Formula  Symmetry  System  Functional  Result
Ni-Al compound NiAl2  No. 140  -  PBEsol+DMFT  maximum PM-phase persistent d-shell moment 0.000 Bohr magnetons; maximum equal-time d-shell moment 0.948 Bohr magnetons; quasi-particle mass in units of the bare band mass 1.062
iron cobalt silicide FeCoSi2  No. 12  -  PBEsol+DMFT  maximum PM-phase persistent d-shell moment 0.425 Bohr magnetons; maximum equal-time d-shell moment 1.615 Bohr magnetons; quasi-particle mass in units of the bare band mass 1.604
Ti-W compound Ti2W  No. 139  -1.5% equibiaxial strain in (001)  PBEsol+DMFT  maximum PM-phase persistent d-shell moment 0.194 Bohr magnetons; maximum equal-time d-shell moment 1.630 Bohr magnetons; quasi-particle mass in units of the bare band mass 1.152
Zr-Ir-Co-Al compound ZrIrCoAl  No. 216  -  PBEsol+DMFT  maximum PM-phase persistent d-shell moment 0.759 Bohr magnetons; maximum equal-time d-shell moment 1.539 Bohr magnetons; quasi-particle mass in units of the bare band mass 2.406
Ta3Nb2W  Cmmm  -  PBEsol+DMFT  maximum PM-phase persistent d-shell moment 0.135 Bohr magnetons; maximum equal-time d-shell moment 1.734 Bohr magnetons; quasi-particle mass in units of the bare band mass 1.049
BaFe2SbAs  No. 107  -  PBEsol+DMFT  maximum PM-phase persistent d-shell moment 0.595 Bohr magnetons; maximum equal-time d-shell moment 1.877 Bohr magnetons; quasi-particle mass in units of the bare band mass 1.736
CuAu-I-type PtMn  -  +1.5% equibiaxial strain in (110)  PBEsol+DMFT  maximum PM-phase persistent d-shell moment 3.956 Bohr magnetons; maximum equal-time d-shell moment 4.057 Bohr magnetons
W-Mo compound WMo  No. 11  -  PBEsol+DMFT  maximum PM-phase persistent d-shell moment 0.042 Bohr magnetons; maximum equal-time d-shell moment 1.731 Bohr magnetons; quasi-particle mass in units of the bare band mass 1.051
ZrNi2In  P63/mmc  -  PBEsol+DMFT  maximum PM-phase persistent d-shell moment 0.060 Bohr magnetons; maximum equal-time d-shell moment 1.015 Bohr magnetons; quasi-particle mass in units of the bare band mass 1.195
Mn-Co-Sn compound MnCo2Sn  No. 225  shear strain of +3.38% between the [110] and [001] directions  PBEsol+DMFT  maximum PM-phase persistent d-shell moment 3.556 Bohr magnetons; maximum equal-time d-shell moment 3.705 Bohr magnetons
strontium manganese oxide Sr2MnO3  No. 12  -  PBEsol+DMFT  maximum PM-phase persistent d-shell moment 4.569 Bohr magnetons; maximum equal-time d-shell moment 4.613 Bohr magnetons
Ti-Ru compound Ti5Ru  No. 65  -  PBEsol+DMFT  maximum PM-phase persistent d-shell moment 0.209 Bohr magnetons; maximum equal-time d-shell moment 1.682 Bohr magnetons; quasi-particle mass in units of the bare band mass 1.214
Cr2NiPtN  P4/mmm  -  PBEsol+DMFT  maximum PM-phase persistent d-shell moment 3.048 Bohr magnetons; maximum equal-time d-shell moment 3.380 Bohr magnetons
BaRh2GaP  Fmm2  -  PBEsol+DMFT  maximum PM-phase persistent d-shell moment 0.036 Bohr magnetons; maximum equal-time d-shell moment 1.169 Bohr magnetons; quasi-particle mass in units of the bare band mass 1.053
titanium molybdenum nitride TiMoN  No. 129  -  PBEsol+DMFT  maximum PM-phase persistent d-shell moment 0.066 Bohr magnetons; maximum equal-time d-shell moment 1.731 Bohr magnetons; quasi-particle mass in units of the bare band mass 1.127
titanium hafnium tungsten nitride TiHfW2N4  No. 25  -  PBEsol+DMFT  maximum PM-phase persistent d-shell moment 0.164 Bohr magnetons; maximum equal-time d-shell moment 1.422 Bohr magnetons; quasi-particle mass in units of the bare band mass 1.095